DFT results

* a free-standing (100) film of 6 cation layers cut from cubic (fluorite, Fm-3m) CeO2, at -2% biaxial strain, bare: r2SCAN+rVV10 (remark: this method missed its lab check) expansion (+) or contraction (−) of the 1–2 cation layer spacing relative to bulk (numbering starts at the outermost layer, both faces averaged) 1.1 %, expansion (+) or contraction (−) of the 2–3 cation layer spacing relative to bulk (numbering starts at the outermost layer, both faces averaged) 0.3 %, expansion (+) or contraction (−) of the 3–4 cation layer spacing relative to bulk (numbering starts at the outermost layer, both faces averaged) 0.1 %